Simulation summary

With optB88-vdW//r²SCAN+rVV10, we obtain for HfCl4 adsorbed on a full inhibitor layer of C6H6 (bound by C6H6 → C6H5* + ½ H2; 2.7 per nm²), less one molecule per cell, on bare W(110) slab (supercell area of 1.48 nm²) (remark: not checked against measurements) a molecular E_ads, negative for exothermic adsorption of -2.54 eV.

With CCSD(T)//ωB97X-D3(BJ), we obtain for the homogeneous gas reaction in which IrCl(CO)3 oxidatively adds HCl to afford IrHCl2(CO)3 (remark: the same calculation in ωB97M-V missed its lab check on transition metals' reaction enthalpies; the path may end in a higher isomer of the product) a H(products) − H(reactants) at 298 K of -21.6 kJ/mol.

With r2SCAN, we obtain for a Si dangling bond (backed by three Si, a centre of the Pb family) with added H near the interface of Si2N2O on Si(001) (in the silicon, 0.9 Å away from interface 1) (remark: one site in one model; a lower structure may be missing; the same calculation in HSE06 missed its lab check) a binding energy of H relative to a free H atom (positive if bound), charge state 0 before and after binding of 3.24 eV, a BE relative to gas-phase atomic H (EF − EV = 0 in Si, positive = favorable binding) of 3.24 eV, an energy gained on binding a free hydrogen atom when the Fermi level lies at silicon mid-gap of 3.24 eV and a BE relative to gas-phase atomic H (EC − EF = 0 in Si, positive = favorable binding) of 3.24 eV.

Calculations on Ge2H6 adsorbed on amorphous SiO2 with 4.1 OH/nm² (supercell area of 1.45 nm²) with optB88-vdW//r²SCAN+rVV10 (remark: not checked against measurements; one patch of a glass that a learned potential made; the slab has a lower form) yield a molecular E_ads, negative for exothermic adsorption of -0.73 eV.

With HSE06, we obtain for a K substitutional on Al (KAl) in AlN (lowest-energy configuration for each charge state) (remark: the spin is unsure; not checked against measurements) a relaxation volume of the defect with charge 0 of 15.6 Å3, a biaxial strain coefficient of the formation energy, (001) plane, tensile strain positive, charge state q = 0 of -319 meV/%, a lowest slope of formation energy vs. tensile strain among defect orientations, uniaxial stress along [100], charge 0 of -123 meV/% and a strain derivative of the defect formation energy for uniaxial stress along [100] (tensile strain positive), charge state 0, maximum over defect orientations of -108 meV/%.

With LDA, we obtain for zinc blende Al0.83Sc0.17N doped with 8.33% Lu on the cation sites (fully relaxed, single Al36Sc8Lu4N48 SQS) (remark: not checked against measurements) a unit-cell edge length a of 4.476 Å.

Calculations on tetrakis(dimethylamido)hafnium adsorbed on a full inhibitor layer of acetic acid (bound by AcOH + OH* → C2H3O2* + H2O; 5.4 per nm²) on amorphous Al2O3 with 7.2 OH per nm² (1.11 nm² cell) with ωB97M-V//r²SCAN+rVV10 (remark: not checked against measurements; one patch of a glass that a learned potential made; the reference layer relaxed to a lower form; the slab has a lower form) yield a molecular E_ads, negative for exothermic adsorption of -1.14 eV.

Calculations on a Cd substitutional on Hf (CdHf) in monoclinic HfO2 [P2_1/c] (net spin moment: 1 μB for charge -1, 0 μB for charge -2) with r2SCAN (remark: one charge is never the lowest (negative U); such barriers missed their lab check, and real ones can be far lower) yield a classical e⁻ capture barrier (CCD curve crossing, q_initial = -1) of 2.12 eV.

With transition-state theory on rev-vdW-DF2//r²SCAN+rVV10, we obtain for the reaction [C4H9O3P]H* + Ru(EtCp)2 → [C4H9O3P]Ru(EtCp)* + EtCpH (Ru(EtCp)2 = bis(ethylcyclopentadienyl)ruthenium) at a full inhibitor layer of butylphosphonic acid (bound by BuPO3H2 + OH* → PC4H10O3* + H2O; 1.4 per nm²) on model native oxide of W: a-WO3, 4.1 OH nm⁻² (in-plane cell area 1.46 nm², pressure of the gas 10 Pa) (remark: not checked against measurements; its electronic state is in doubt; may be too low, as electrons probably enter the slab's coarsely sampled conduction band; one patch of a glass that a learned potential made; with estimated vibrations) a log10 of the net turnover frequency in s⁻¹ at 150 °C, neglecting competing reactions of -20.4, a log10 of the net turnover frequency in s⁻¹ at 250 °C, neglecting competing reactions of -16.7 and a log10 of the net turnover frequency in s⁻¹ at 350 °C, neglecting competing reactions of -14.1.

Calculations on a Te-vacancy complex (TeSi–VSi) in Si (net spin moment: 2 μB for charge 0, 1 μB for charge -1) with DD-r²SCAN (remark: the spin is unsure; such barriers missed their lab check, and real ones can be far lower) yield a ΔEb for e⁻ capture (Marcus), initial charge state 0 of 0.00 eV and a Marcus-theory energy barrier to hole capture, initial charge -1 of 0.86 eV.

Calculations on a free-standing (-101) film of 8 cation layers cut from monoclinic (P21/c) Hf0.5Zr0.5O2 (Hf and Zr in alternate planes, with 3 × (O added as a peroxide) on each face per 35 Å² cell) with r²SCAN+rVV10 (remark: the same calculation in HSE06 missed its lab check; the k-mesh can miss a band edge) yield a bulk-referenced ionization potential (average of the two surfaces) of 8.47 eV.

Calculations on polar o-ZrO2 with 12.5% of the cations replaced by La and 3.12% of the O sites left vacant as compensation ((111) film, 0% biaxial strain, one Zr28La4O62 SQS) with HSE06 on r²SCAN+rVV10 geometries (remark: not checked against measurements; the polar phase is strongly distorted) yield a computed bandgap (counting any defect levels) of 5.2 eV.

With LAK on r²SCAN geometries, we obtain for an O atom (neighbours Ga at 1.85 Å (which has 4 O), Ga at 1.95 Å (5 O), In at 2.11 Å (5 O); 2.94 Å from the defect) at an O vacancy (charge +1; the missing O was bonded to 1 In and 2 Ga; nearest metals Ga at 1.8 Å, Ga at 2.0 Å, In at 2.1 Å, Ga at 3.6 Å and Ga at 3.6 Å) in amorphous In-Ga mixed oxide with a molar In-to-Ga ratio of 1:5 (remark: a learned potential made the glass; this form is never the stable one in HSE06) a s-like net spin within the atom's PAW radius of 0.007 electrons and an α minus β p-electron population in the atom's PAW sphere of 0.044 electrons.

Calculations on a Ga atom (neighbours O at 1.85, 1.86, 1.89 and 1.89 Å; nearest metal Ga at 2.95 Å; 2.96 Å from the defect) at interstitial H (charge 0; as H on metal; nearest metals Ga at 1.8 Å, Ga at 1.9 Å, Ga at 2.4 Å, Ga at 2.9 Å and Ga at 3.0 Å) in amorphous Ga2O3 with LAK on r²SCAN geometries (remark: a learned potential made the glass; the structure isn't a minimum in HSE06; this form is never the stable one in HSE06) yield a s-like net spin within the atom's PAW radius of 0.001 electrons, an α minus β p-electron population in the atom's PAW sphere of 0.002 electrons and an atomic d spin population ρd within the PAW radius of 0.003 electrons.

Calculations on oxygen vacancy near the a-SiO2/a-InGaZnO4 interface (model 2) (5.4 Å into the amorphous SiO2 from interface 1, total charge 0, reaction: Si-Si + HF → Si-F + H-Si) with r²SCAN+rVV10 + transition-state theory with a kT/h prefactor (remark: one path at one site in one model; not checked against measurements) yield a log10 of the ZPE-corrected forward rate constant in s⁻¹ at 125 °C of -10.3, a log10 of the ZPE-corrected forward rate constant in s⁻¹ at 400 °C of -0.6, a zero-point-corrected log10 of the reverse reaction rate in s⁻¹ at 125 °C of -22.0 and a zero-point-corrected log10 of the reverse reaction rate in s⁻¹ at 400 °C of -7.5.

With RPBE ΔSCF on r²SCAN+rVV10 geometries, we obtain for a Cl atom (bonded to Hf, and to Co of the surface; one of 2 alike) of intact adsorbed HfCl4 on Co(0001) (clean surface) (surface coverage 1.19 nm⁻²) (remark: its lab check passed, but had no case like this) a BE(Cl 2p3/2) relative to the Fermi edge with single-line experimental calibration of 198.57 eV.

Calculations on *SiH2CH3 → *SiHCH3 + *H on NbSi2(10-12) (Si-terminated) with optB88-vdW//rev-vdW-DF2 (remark: the same calculation in rev-vdW-DF2 missed its lab check; further bonds break past the saddle) yield an ETS − EIS, with the adsorbed reactant as initial state of 0.08 eV.

Calculations on an O atom (bonded to 1 In and 2 Ga at 1.84 to 2.15 Å) in amorphous InGaZnO4 of low density (5.53 g/cm³) (defect-free, quenched sample 4) with HSE06 on r²SCAN geometries (remark: such values missed their lab check; a learned potential made the glass) yield a C_Q (e²qQ/h) of ¹⁷O of 5.46 MHz.

With optB88-vdW on rev-vdW-DF2 geometries, we obtain for an ordered monolayer of the carboxylic acid C7H6O2 (R-COOH → RCOO* + ½ H2, R = phenyl) on unmodified molybdenum (110) (packing density 3.58 molecules/nm², 1 per supercell) (remark: not checked against measurements; a carboxylate has bent over, and binds through its carbon too) an average reaction energy per adsorbate (uncoated surface and gas as reference, negative = favourable) of -2.76 eV.

With HSE06, we obtain for K atom adsorbed on the surface of a freestanding 1T-SnS2 monolayer (remark: depends on the cell's size; not checked against measurements) a binding energy of the free neutral atom to the sheet (positive if bound) of 2.46 eV.

With CCSD(T)//ωB97X-D3(BJ), we obtain for the gas-phase dissociative electron attachment e⁻ + Au(PMe3) → Au⁻ + PMe3 (remark: not checked against measurements) a thermochemical threshold Eth(0 K) of -0.89 eV.

Calculations on adsorbed CF3C(O)O on Rh(211) with rev-vdW-DF2 yield a q_ads (Bader) of -0.59 e, a ΔΦ_ads at an area of 1.07 nm² per adsorbate of 0.53 eV and a highest harmonic wavenumber of the adsorbate of 1535 cm⁻¹.

With r2SCAN, we obtain for an O atom (bonded to 1 In, 1 Ga and 1 Zn; to 2 In, 1 Ga and 1 Zn without the defect; 3.72 Å from the defect) at an O vacancy holding one H (charge +1; as H on metal; the missing O was bonded to 1 In and 2 Ga; nearest metals Ga at 1.9 Å, In at 2.0 Å, Ga at 2.9 Å, In at 3.1 Å and Zn at 3.3 Å) in In-Ga-Zn oxide (amorphous, 1:2:1 metal atomic ratio) (remark: not checked against measurements; a learned potential made the glass; includes a lasting rearrangement of the glass; without the cell's charged background, about 0.2 eV higher per unit of positive charge; with the core hole its sign may differ) an O 1s binding energy shift in the initial-state approximation, relative to the O mean in the pristine film of -0.15 eV and an initial-state contribution to the O 1s binding energy shift, referenced to the same atom with no defect present of -0.14 eV.

With ωB97M-V//ωB97X-D3(BJ), we obtain for the gas-phase ion-pair formation e⁻ + InMe3(NH3) → InMe3⁻ + NH3⁺ + e⁻ (remark: not checked against measurements) a thermochemical threshold Eth(0 K) of 10.54 eV.

With transition-state theory on rev-vdW-DF2//r²SCAN+rVV10, we obtain for the reaction Mo(NtBu)2(NMe2)* + H2 → MoH(NtBu)2* + HNMe2 on amorphous Si3N4 with 4.3 NH2 and 4.3 NH per nm², carrying the product of N-H* + Mo(NtBu)2(NMe2)2 → N-Mo(NtBu)2(NMe2)* + HNMe2 (in-plane cell area 2.33 nm², pressure of the gas 10 Pa) (remark: not checked against measurements; its edge-sharing tetrahedra may be unusually reactive; one patch of a glass that a learned potential made; the adsorbed and transition states count from slightly different forms of the surface; the reference surface relaxed to a lower form; the slab has a lower form) a log10 of the net turnover frequency in s⁻¹ at 150 °C, neglecting competing reactions of -14.1, a log10 of the net turnover frequency in s⁻¹ at 250 °C, neglecting competing reactions of -11.0, a log10 of the net turnover frequency in s⁻¹ at 350 °C, neglecting competing reactions of -8.8 and a log10 of the net turnover frequency in s⁻¹ at 450 °C, neglecting competing reactions of -7.3.

Calculations on hexagonal SiC (4H, P6₃mc) with 1.0×10²¹ In atoms/cm³ occupying 2.08% of the Si positions (neutral dopants periodically arranged on hexagonal sites (4 C neighbors, symmetry 3m), undoped lattice constants from r2SCAN, SOC omitted) with TASK on r²SCAN geometries (remark: the same calculation in HSE06 missed its lab check; another form is close in energy, and other methods may prefer it) yield a rigid-band optical effective mass of the undoped host along the c axis at the same hole density of 0.942 m₀ and an optical effective mass in the plane normal to c of the pure host with the Fermi level rigidly shifted to give the same hole density of 1.07 m₀.

With r²SCAN with spin–orbit coupling, we obtain for OsZrGe [P-62m] (r2SCAN-optimized geometry) a ballistic-limit conductance per cross-sectional area, current crossing the (0001) plane of 0.746 ×10¹⁵ S/m², a ballistic-limit conductance per cross-sectional area, current crossing the (10-10) plane of 0.230 ×10¹⁵ S/m², a ballistic-limit conductance per cross-sectional area, current crossing the (11-20) plane of 0.229 ×10¹⁵ S/m² and a ballistic-limit conductance per cross-sectional area, current crossing the (10-11) plane of 0.653 ×10¹⁵ S/m².

Calculations on the reaction AlH2(Me-amd)* → AlH(Me-amd)* + H* on Al/Ni-terminated NiAl(110) (Me-amd: N,N'-dimethylacetamidinate) with r²SCAN+rVV10//rev-vdW-DF2 (remark: this method puts whole depositions too far uphill) yield a ΔEr (each adsorbed species calculated separately) of -0.21 eV.

With rev-vdW-DF2, we obtain for one Zn atom on free-standing monolayer 1H-TaS2 with O in place of one S of the upper face (remark: not checked against measurements) a permeation barrier through the sheet from the upper side, relative to the adsorption site where the atom lands of 2.98 eV and a penetration barrier from below, relative to the landing site of 3.20 eV.

Calculations on the isolated neutral Al–S diatomic system (lowest-energy electronic solution found) with scalar-relativistic r²SCAN yield an energy of the next electron configuration found above the lowest at 0.3 Å separation of 0.17 eV and an energy of the next electron configuration found above the lowest at 0.35 Å separation of 0.72 eV.

With LDA, we obtain for polar orthorhombic (Pca21) Hf0.5Zr0.5O2 with Ge on 6.25% of the cation sites ((001)-oriented film at -2% epitaxial strain, biaxial, one Hf15Zr15Ge2O64 special quasirandom structure, uniform switching in which polar layers become spacers and vice versa) (remark: the same calculation in r2SCAN+rVV10 missed its lab check; real films switch at far lower fields) an intrinsic coercive field from the maximum slope of the switching path, forward of 10.7 MV/cm and a theoretical intrinsic coercivity from the steepest slope of the polarization-reversal path, backward of 10.4 MV/cm.

Calculations on an O atom (bonded to 2 In and 2 Zn; 3.08 Å from the defect) at interstitial H (charge -1; as a hydroxyl; nearest metals In at 2.6 Å, In at 2.6 Å, Zn at 2.7 Å, In at 2.7 Å and In at 2.9 Å) in amorphous In-Zn mixed oxide with a molar In-to-Zn ratio of 1:1 with r2SCAN (remark: such values missed their lab check; a learned potential made the glass; it may ionize in a larger cell; metals trap two of the electrons, and in HSE06 such forms are almost never as stable as charge +1) yield a C_Q (e²qQ/h) of ¹⁷O of 4.13 MHz and a ηQ of 0.44.